Simulation summary

| Formula | Space group | experimental value | Functional | Result |
|---|---|---|---|---|
| FeV | Pm-3m | saturation moment per atom = 0.49 μB (CuZn type, 0 K, ordered state) | r2SCAN with spin–orbit coupling | magnetic anisotropy constant 0.018 MJ/m³; magnetic anisotropy energy 0.0014 meV per magnetic atom; spin magnetisation 0.36 T |
| La2SnSb | Cmcm | - | r2SCAN+rVV10 | nearest neighbours (Sn–Sn) 3.11 Å; nearest neighbours (La–Sb) 3.13 Å |
| Ru₃MnSi₂ | P4/mmm | - | r2SCAN | resistivity times mean free path along worst axis 37.6 ×10⁻¹⁶ Ω m² |
| Sn₂Y₂Sr₂O | I4/mmm | - | r2SCAN | calculated band gap with spin-orbit coupling 0.00 eV |
| TlLiIBr | P6₃mc | - | r2SCAN+rVV10 | energy of formation -1.1 eV/atom |
| SnTlSe₃ | P-1 | - | r2SCAN+rVV10 | calculated least direct gap with spin-orbit coupling 1.13 eV |
| Ga₃IrSr₃ | C2/m | - | r2SCAN | nearest neighbours (Ir–Ga) 2.51 Å; nearest neighbours (Ga–Ga) 2.71 Å; nearest neighbours (Sr–Ga) 3.22 Å |
| Ta3WCr8 | P3m1 | - | r2SCAN | resistivity times mean free path along worst axis 13.9 ×10⁻¹⁶ Ω m² |